DFT results

[r2SCAN on HSE06 geometries] BN (F4̄3m), Mn_{B} defect, charge 0, spin 2, about D2d symmetry, nucleus: B with 4 N at 1.50 to 1.58 Å, 2.63 Å from the atom with the most spin, mean of 4 alike (remark: the ground state is unsure; in a test radical the isotropic part was over 25% off the all-electron value): a_iso(¹¹B) = 2.62 MHz, A_dip(¹¹B) (A∥ = A_iso + 2A_dip) = 1.23 MHz
[PBEsol on HSE06 geometries] beta-Si₃N₄, nearest-neighbor Mg_{Si}–B_{Si} pair, charge 0, spin 1/2, about C1 symmetry, nucleus: B with 3 N at 1.48 to 1.50 Å, part of the defect, 2.75 Å from the atom with the most spin: a_iso(¹¹B) = 0.06 MHz, A_dip(¹¹B) (A∥ = A_iso + 2A_dip) = 0.72 MHz, C_Q(¹¹B) = 3.09 MHz, local spin population from Voronoi analysis = 0.001 electrons